Calculated properties

monoclinic BaSr5SO3Te2 [Cm] was studied in PBEsol, where its volume equals 25.4 Å³ per atom.
Ba2Mg3Ge [R-3m] was studied in OFR2, where its volume equals 28.9 Å³ per atom.